Simulation summary

At the r2SCAN+U level, NpLuBa2O6 in Fm-3m shows a Ba 5p electron count per atom (filled states) of 5.9, a Ba 5p-band center vs. VBM (occupied states) of -12.68 eV, a Lu 5d electron count per atom (filled states) of 1.3, a Lu 5d-band center vs. VBM (occupied states) of -3.82 eV, a Lu 4f electron count per atom (filled states) of 14 and a Lu 4f-band center vs. VBM (occupied states) of -2.75 eV.

At the r²SCAN level, Y3RhPt2Al2Sn in Amm2 shows an Al 3p electron count per atom (filled states) of 2.2, a mean energy of the filled aluminum 3p states measured from the Fermi level of -2.80 eV, a Sn 5s electron count per atom (filled states) of 1.3, a mean energy of the filled tin 5s states measured from the Fermi level of -7.87 eV, a Sn 5p electron count per atom (filled states) of 2.9 and a mean energy of the filled tin 5p states measured from the Fermi level of -2.97 eV.